When the jump of one solute Zn atom into a neighboring Mo vacancy in Mo (space group Im-3m) (2.73 Å jump with fractional vector 0.5, 0.5, 0.5) is calculated with PBEsol + a wind-force scattering model (remark: the same calculation in r2SCAN missed its lab check; the calculated sign isn't robust; its sign is often wrong in transition metals), the electron-wind coefficient K, the wind's effective charge times the resistivity (negative if pushed along the electron flow) (current along the jump) is 11 μΩ cm.
When the impurity-diffusion jump of one iridium atom into a neighboring ruthenium vacancy in elemental ruthenium (space group #194) (jump vector (1, 1, 0) in fractional coordinates, jump length 2.7 Å) is calculated with RPBE + a wind-force scattering model (remark: the same calculation in r2SCAN missed its lab check; its sign is often wrong in transition metals), the electron-wind coefficient K, the wind's effective charge times the resistivity (negative if pushed along the electron flow) (current along the jump) is 54 μΩ cm.